Formula & Case & Method & Remark & r(Si-Cl) at the TS, bond formed [Å] & r(Si-H) at the TS, bond formed [Å] & r(Cl-H) at the TS, bond broken [Å] & Si–Si distance at the saddle point, bond broken by the reaction [Å] & Lower bound on the imaginary frequency of the transition state [cm^-1] \\
\hline
Si(100)(2×1)-Cl, one Cl atop each dimer atom & etch step (*Si)2SiCl2 + HCl(g) → (*Si)SiCl3 + *SiH (HCl breaking the Si-Si back bond; once the site has reacted with 1 HCl), 1.18 nm² slab cell & r2SCAN+rVV10 & includes the strain of a crowded layer & 3.23 & 1.74 & 1.84 & 2.87 & 609 \\